Simulation summary

Calculations on a surface Si atom (bonded to 3 Co and Si, and to N of the adsorbate; 0.1 Å above the adsorbate-free surface's top heavy atom) beside reacted SiH2(NEt2)2 (split into C8H21N2Si (on Co and Si) and H (on Co)) on bare CoSi2(111), ending in a Si-Co-Si trilayer (coverage 0.91 per nm²) with r2SCAN+rVV10 (remark: other products may be lower) yield a shortest bond length Si-Co of 2.27 Å, a longest bond length Si-Co of 2.32 Å, a bond length Si-Si of 2.62 Å and a bond length Si-N (to the adsorbate) of 2.05 Å.